At the DFT-PBEsol level, a neutral Zr-on-Sr antisite in Sr2ZrAlO6 in Fm-3m (30-atom cell, from the pure elements) shows a formation energy of -3.63 eV.
At the hybrid DFT (HSE06) level, a neutral Ni-on-Ga antisite (Ni_{Ga}) (4-fold site) in SrPtNiGa₂ in P4/nmm, tetragonal (30-atom supercell, referenced to the pure elements) (remark: doubtful: it includes the strain energy of another functional's geometry) shows a formation energy of 1.50 eV.
At the optB88-vdW level, neutral interstitial H (Hᵢ) in TiNbMo₆ in Amm2, orthorhombic (32-atom supercell, referenced to the pure elements) (remark: doubtful: it includes the strain energy of another functional's geometry) shows a formation energy of 0.17 eV.
According to SOGGA, a neutral Ni-on-Fe antisite (Ni_{Fe}) in Fe₂Pt₃Ni₃ in Pmmm, orthorhombic (32-atom supercell, referenced to the pure elements) (remark: doubtful: it includes the strain energy of another functional's geometry) has a formation energy of 0.40 eV.